LAK on r2SCAN geometries run on amorphous InGaZnO4 with a low mass density of 4.75 g cm⁻³, In atom (neighbours O at 2.12, 2.15, 2.19 and 2.21 Å; H at 1.80 Å; nearest metal Ga at 3.31 Å; 1.8 Å from the defect) at an O vacancy holding one H (charge +1; as H on metal; the missing O was bonded to 1 In and 2 Ga; nearest metals In at 2.0 Å, Ga at 2.7 Å, Ga at 2.9 Å, Zn at 3.2 Å and Zn at 3.3 Å) (remark: such values missed their lab check, which had only other elements; a learned potential made the glass; includes a lasting rearrangement of the glass) finished: quadrupole coupling C_Q of ¹¹⁵In = 283 MHz, field-gradient asymmetry η = 0.84